crystal & symmetry & method & logarithmic mean energy of the phonons that couple in r2SCAN [meV] & product of λ and the phonons' mean square energy in r2SCAN [meV²] \\
\hline
TiTaN & P3m1 & DFT-r2SCAN & 26.0 & 318 \\
Y$_{3}$SnN$_{2}$ & P6$_{3}$/mmc & DFT-r2SCAN & 14.8 & 168 \\